Simulation summary

| Formula | Space group | Theory | Conduction band spin splitting parameter αc [eV Å] |
|---|---|---|---|
| P2Zn3 | No. 206 | r²SCAN+SOC | 0.00 |